1. Hf2FeIn [P4/mmm], Co substituting for Fe, 25% Co: MS-PBEl (remark: doubtful) cell spin magnetic moment 2.033 μB
2. tetragonal lithium strontium phosphide LiSrP [P4/nmm], neutral Sr vacancy (V_Sr), supercell of 24 atoms: PBEsol (remark: doubtful) cell spin magnetic moment 0.284 μB, largest single-site spin moment (m_max) 0.051 μB
3. cubic Rh-Co compound Rh₇Co [Fm3̄m], neutral Co-on-Rh antisite defect (Co_Rh) (next to 2 Co and 10 Rh), supercell of 32 atoms: PBEsol (remark: not the ground state; doubtful) cell spin magnetic moment 13.73 μB
4. orthorhombic AsCu₃S₄ [Pmn2₁], Fe at the Cu position (Fe_Cu) (site 1 of 2), 1 out of 12: r²SCAN (remark: doubtful: the moment doesn't fit the electron count, so bands are partly filled on this k-mesh) cell spin magnetic moment 3.137 μB, largest single-site spin moment (m_max) 3.178 μB
5. orthorhombic Rb-Cd-Sn compound Rb₂CdSn [Cmcm], neutral interstitial Rb (Rbᵢ), supercell of 32 atoms: LDA (remark: doubtful) cell spin magnetic moment 0.000 μB, largest single-site spin moment (m_max) 0.000 μB
6. InNiO3 [R3c], Cd substituting for Ni, 1 in 8: vdW-DF2 (remark: doubtful) cell spin magnetic moment 6 μB
7. rhombohedral Bi₂GeMnS₆ [R3], Mg at the Bi position (Mg_Bi) (site 1 of 2), 1 out of 6: BEEF-vdW (remark: not the ground state; doubtful: the moment doesn't fit the electron count, so bands are partly filled on this k-mesh) cell spin magnetic moment 10.24 μB, largest single-site spin moment (m_max) 3.908 μB
8. trigonal cesium sodium manganese hydride Cs₂NaMnH₆ [P3̄m1], neutral Mn vacancy (V_Mn), supercell of 60 atoms: MGGAC cell spin magnetic moment 13 μB, largest single-site spin moment (m_max) 3.156 μB